Computed values

At the r2SCAN level, In3GaAlP5 in Imm2 (+5.4% shear strain between [100] and [010]) shows a conduction-band effective mass of 0.14 mₑ.
According to LDA, bromine trifluoride in #36 has a conduction-band effective mass of 1.36 mₑ.